Computed values

HSE predicts that the point defect In_Si (site 8 of 8) in monoclinic Hf3W2Ti3Si8 [Pm, No. 6] (1 out of 16) (remark: doubtful: the cells may differ in a second way, such as a distortion that only some of them made, so their differences needn't come from the stated change) has a density of states within about 0.4 eV of the Fermi energy of 0.352 states/eV per atom.